Calculated properties

* Al<sub>2</sub>PdRu(102) surface (No. 123): r2SCAN workfunction 4.79 eV
* Hf<sub>3</sub>NP(023) surface (No. 63): r2SCAN workfunction 4.00 eV
* Th2Zn17-type Al<sub>2</sub>Fe<sub>15</sub>Sm<sub>2</sub>(10-11) surface (No. 166): r2SCAN workfunction 3.67 eV
* AlPdY<sub>2</sub>(102) surface (No. 123): r2SCAN workfunction 3.40 eV
* Ta8Ir (R-3), (0001) surface: r2SCAN workfunction 3.77 eV
* La2IrCu3 (Fmmm), (102) surface: r2SCAN workfunction 3.19 eV
* AuNTi<sub>3</sub>(110) surface (No. 221): PBEsol workfunction 2.96 eV
* Bi<sub>2</sub>LaPd(100) surface (No. 129): r2SCAN+rVV10 workfunction 3.75 eV